DFT results

Q: What does SevenNet-l3i5 (machine-learned potential) give for Mg at the Mn position in MnFeAs (F$\bar{4}$3m) (1/8 substitution)?
A: The substitutional energy is 0.8 eV.

Q: What does PET-MAD-S 1.6 (machine-learned potential) give for La at the Sr position in SrCa$_{2}$Ga$_{2}$ (I4/mmm) (1/5 substitution)?
A: The substitutional energy is -0.1 eV.

Task: estimate the vdW-DF-cx result for Co substituting for Ni in NiAlGe (F-43m) (1 in 8) (remark: doubtful: it includes the strain energy of another functional's geometry).
Answer: substitutional energy 0.3 eV

Q: What does DFT-r2SCAN give for Fe at the Ge position in beta-MoGe$_{2}$ (I4/mmm) (1/18 substitution)?
A: The substitutional energy is 1.1 eV.